Compound & Case & Functional & Remark & net charge on C from ground-state IAO population analysis [e] \\
\hline
4H-SiC/SiO$_2$ heterostructure formed on the polar faces & added C atom (bonded to 1 C at 1.30 Å and 2 Si at 1.80 to 1.88 Å; 5.3 Å into the 4H-SiC from the interface at the C face (000-1) of 4H-SiC) at interstitial C (charge +1; spin moment 1 μB; 5.3 Å into the 4H-SiC from the interface at the C face (000-1) of 4H-SiC) in a stack & DFT-HSE06 & one small model of the interface & -0.53 \\